Calculated properties

At the SCAN level, NbMo7 (P4/mmm) (+3.6% shear strain between [100] and [001]) shows a density of states within about 0.2 eV of the Fermi level of 0.498 states/eV per atom.

At the PBEsol+DMFT level, CoNi$_{6}$Zr (P4/mmm) shows a largest lasting moment of a d shell in the paramagnet of 1.570 μB and a largest instantaneous moment of a d shell of 1.850 μB.

At the DFT-PBEsol level, RbMgCuTe2 (I-4m2) (+3% uniaxial strain along [110]) (remark: doubtful) shows a hole mass (harmonic mean over directions) of 0.514 m_e.

At the MS-PBEl level, Hf7P3 (P63mc) (remark: doubtful: it includes the strain energy of another functional's geometry) shows a formation energy of -0.84 eV per atom.

According to DFT-r2SCAN, LuNO$_{2}$Si (Imma) has a density of 8.837 g/cm³, a mean distance to the nearest neighbour of 1.907 Å, a lattice constant a of 5.045 Å, a lattice constant b of 7.198 Å, a lattice constant c of 5.155 Å and a mean distance from the Si site to its 6 nearest neighbours of 1.829 Å.

At the OFR2 level, RbCrSe2 (R-3m) shows a net magnetic moment of 0.75 μB per atom.

At the DFT-r2SCAN level, Pb$_{3}$SeTe$_{3}$Zn (P3m1) shows a theoretical band gap of 0.88 eV.

According to EAM (force field), Au3Cu (P21/m) has an energy relative to the Pmmn structure of -1.20 meV/atom.

At the DFT-PBEsol level, Ga2AlB2As5 (Cm) (+1% biaxial strain in the (010) plane) (remark: doubtful: the gap is so narrow that the bands may be inverted) shows a hole mass (harmonic mean over directions) of 0.319 m_e.

According to DFT-r2SCAN, Cu$_{2}$GaPdSc$_{4}$ (R-3m) has a theoretical band gap of 0.00 eV.

At the MACE-MPA-0 (machine-learned potential) level, Pb$_{4}$Ti$_{5}$ (I4/mmm) (remark: without LO-TO splitting) shows a highest zone-center phonon frequency of 200 cm⁻¹.

According to DFT-PBEsol, Au$_{3}$CsK$_{2}$Sb$_{2}$ (R-3m) has a bulk modulus of 22 GPa.

According to HSE06+D3, C$_{4}$H$_{7}$N$_{3}$S$_{2}$ (P2$_{1}$/c) (remark: doubtful: the cells may differ in a second way, such as a distortion that only some of them made, so their differences needn't come from the stated change) has a theoretical smallest direct gap of 2.654 eV and a hole mass (harmonic mean over directions) of 1.465 m_e.

At the MS-PBEl level, C16H28CuN2O2 (C2/c) (remark: doubtful: it includes the strain energy of another functional's geometry) shows a formation energy of -0.18 eV per atom.

According to BLYP, CuFeIr$_{6}$ (P4/mmm) has a net magnetic moment of 0.43 μB per atom.

At the DFT-HSE06 level, N$_{4}$Rb$_{2}$TiW (I-4) (+2% (001) biaxial strain, out-of-plane dimension fixed) shows a theoretical band gap of 2.60 eV.

According to DFT-HSE06, ordered Mg$_{0.4}$Zn$_{0.6}$S$_{0.4}$Te$_{0.6}$ (R3m) ([1-100] axis strained by -3%, remaining dimensions unchanged) has a theoretical band gap of 1.55 eV.

According to MS2, C$_{5}$CrHfTi$_{3}$ (R3m) (remark: doubtful: the average over energy may be far from the value at the Fermi level itself, and can even change the other way) has a density of states within about 0.2 eV of the Fermi level of 0.317 states/eV per atom.

According to r²SCAN-L, S$_{2}$TiV (P-31m) has a density of states within about 0.4 eV of the Fermi level of 0.787 states/eV per atom.

At the DFT-r2SCAN level, CaPt3Si2 (P6/mmm) (on the lattice of CaNi3Si2) shows a bulk modulus of 413 GPa.

At the CHGNet 0.3.0 (machine-learned potential) level, Nb2TiMo (P4/mmm) (+1% uniaxial strain along [001], other dimensions held) shows an energy relative to the unstrained cell of 1.174 meV/atom and a uniaxial stress, positive in tension of 1.947 GPa.

At the r²SCAN+rVV10 level, SSnTe (P2$_{1}$/m) shows a density of 5.452 g/cm³, a mean distance to the nearest neighbour of 2.716 Å, a lattice constant a of 6.287 Å, a lattice constant b of 4.011 Å, a lattice constant c of 6.928 Å and a β of the conventional cell of 103.9 °.

At the BLYP level, Ge$_{4}$IrRh (P4/mmm) (constrained to the IrRhSn$_{4}$ lattice) shows a theoretical band gap of 0.00 eV.

According to SCAN, SrAlO3 (Pm-3m) has a volume of 10.9 Å³ per atom.

At the DFT-HSE06 level, CrF$_{6}$Mn (R-3) shows a largest spin moment on one atom of 3.769 μB.

At the OFR2 level, ε-Pu (remark: not the ground state) shows a net magnetic moment of 5.65 μB per atom.

According to PET-OMat-S (machine-learned potential), IrSiP (Pmn21) (+1.5% biaxial strain in the (010) plane, other dimensions held) has an energy relative to the unstrained cell of 8.629 meV/atom and a mean in-plane stress, positive in tension of 5.726 GPa.

According to r²SCAN+D3(BJ), HgI (I4/mmm) (pressure: 0.5 GPa) has a hole mass (harmonic mean over directions) of 0.518 m_e.

According to PET-OMat-S (machine-learned potential), In$_{5}$N$_{2}$P$_{3}$ (Imm2) has an elastic Debye temperature of 307.2 K.

At the DFT-PBEsol level, Fe$_{4}$MnTi (F-43m) shows a net magnetic moment of 1.60 μB per atom.

According to PBEsol+DMFT, Fe$_{3}$Mn (Pmma) (uniaxial strain ε = +3% along [100]) has a largest lasting moment of a d shell in the paramagnet of 1.720 μB and a largest instantaneous moment of a d shell of 2.573 μB.

According to HISS, Hf$_{5}$Ru$_{3}$ (P4/mmm) has a lowest optical phonon at the zone centre (negative if imaginary) of 55.53 cm⁻¹.